Hg3 Os4 Zr6 (I4/mmm) was studied in r²SCAN, where its volume equals 19.2 Å³ per atom.
Within r²SCAN, Al3 As9 Dy4 Zn3 (P-3m1) is found to have a volume of 23.2 Å³ per atom.
Zn35SnTe36 (P3m1) was studied in r2SCAN+rVV10, where its volume equals 28.5 Å³ per atom.
Cd3 S1 Se1 Te1 (P3m1) was studied in r2SCAN+rVV10, where its volume equals 29.2 Å³ per atom.